{"compound": "Ag₄Zn₇Ga", "space_group": "P3̄m1", "method": "r2SCAN meta-GGA", "E_f [eV/atom]": 0.0}
{"compound": "La₄Rh₃Ge", "space_group": "Pmm2", "method": "r2SCAN meta-GGA", "orbital-resolved DOS at EF for La 5d (eV⁻¹ per La atom)": 0.54, "orbital-resolved DOS at EF for La 4f (eV⁻¹ per La atom)": 0.058, "orbital-resolved DOS at EF for Rh 4d (eV⁻¹ per Rh atom)": 0.21, "orbital-resolved DOS at EF for Ge 4s (eV⁻¹ per Ge atom)": 0.009, "orbital-resolved DOS at EF for Ge 4p (eV⁻¹ per Ge atom)": 0.43}